DFT results

1. Ga-Zn-O in the amorphous phase (Ga:Zn at. ratio 1:5), O atom (bonded to 4 Zn; 3.94 Å from the defect) at interstitial H (charge -1; as H on metal; nearest metals Zn at 1.7 Å, Zn at 1.8 Å, Zn at 2.6 Å, Zn at 3.3 Å and Zn at 3.3 Å): r²SCAN (remark: such values missed their lab check; a learned potential made the glass; usually not the lowest form at this charge) quadrupole coupling C_Q of ¹⁷O 2.64 MHz, field-gradient asymmetry η 0.17